First-principles data

According to DFT-HSE06, Ag₂ZnGeS₄ (#31) has a V/N of 21.8 Å³ per atom. According to DFT (LDA), a sheet of PbB₂O₃F₂ (#157) (1-layer) (remark: doubtful) has an EA of 6.36 eV. At the DFT-r2SCAN level, AlB2-type thorium disilicide shows a lattice parameter a of 4.113 Å and a c-axis length of 4.178 Å. As measured, ThSi2 (P6/mmm) has a = 4.136, c = 4.126 Å (AlB2 type, low-temperature form). According to PET-MAD-S 1.6 (machine-learned potential), CsKTaBr4I2 (I-4m2) has a heat of formation of -1.48 eV/atom. According to DFT-PBEsol, the point defect S(Hg)⁰ in mercury sulfide (HgS) (#136) (supercell size: 32 atoms, chemical potential limit: Hg-rich) has a formation energy of 2.41 eV. At the DFT-PBEsol level, the (001) surface of Ca2LaSbO6 (P21/c) (16.5 Å film) (remark: doubtful: the cells may differ in a second way, such as a distortion that only some of them made, so their differences needn't come from the stated change) shows a calculated band gap E_g of 3.14 eV. According to DFT-HSE06, BaAg₂GaSn (#129) has a N(E) within ~0.2 eV of E_F of 0.415 states/eV per atom. According to DFT-HSE06, the point defect Zn(Pt) in ThPt₄Ge₁₂ (#204) (1 out of 8) has a N(E) within ~0.4 eV of E_F of 0.320 states/eV per atom. At the DFT-r2SCAN level, Zr₆Ti₁₂O (#166) shows a heat of formation of -0.27 eV/atom. According to DFT-r2SCAN, Nb2WMo (F-43m) has a lattice parameter a of 6.441 Å. According to optB88-vdW, La₄BiAs₂ (#11) has a N(E) within ~0.4 eV of E_F of 0.812 states/eV per atom. At the DFT-r2SCAN level, the point defect W(Nb) in ZrTaNb₂ (#123) (W doping level: 25%) shows a N(E) within ~0.4 eV of E_F of 1.343 states/eV per atom. At the DFT-PBEsol level, Hg2ZnSeTe2 (Cm) shows a V/N of 30.3 Å³ per atom. According to DFT-HSE06, the point defect Mn(Fe) in Cr₃Fe₃GeAs₂ (#157) (1 out of 9) (remark: doubtful: the cell isn't fully relaxed) has a substitution energy of 0.08 eV. According to PET-OMAD-S (machine-learned potential), Ti6CuTe2 (P-62m) has a V/N of 17.1 Å³ per atom. At the DFT-r2SCAN level, the point defect Seᵢ⁰ in Cd₂Zn₄S₅Se (#8) (pure-element reservoirs, 36-atom supercell) shows a formation energy of 1.90 eV.